Simulation summary

When a 5-layer stack of MoS2 in AbA CaC AbA BaB AbA stacking (sites lettered from the bottom, anions in capitals) is calculated with rev-vdW-DF2 (remark: not checked against measurements), the fixed lattice constant (a = a_monolayer) is 3.163 Å, the interlayer binding energy per interface is 22.71 meV/Å², the potential step (top vacuum minus bottom vacuum) is -0.1 mV and the out-of-plane 2D polarization (positive upward) is -0.001 pC/m.